Computed values

1. a shorted capacitor of polar (Pca21) Hf0.5Zr0.5O2 (001) between Ti-ended TiN(111) electrodes, 8 cation planes thick, ordered alloy, rock-salt TiN strained to fit the film, abrupt single-domain model, polarization counted from cubic fluorite, polarized from bottom to top, with one added H atom between cation planes 7 and 8 from the bottom, one per 79 Å², neutral cell: PBEsol on r²SCAN+rVV10 geometries (remark: not checked against measurements; the film became distorted at an interface) E_f of the added H vs. H2 at 0 K (uncorrected) 0.02 eV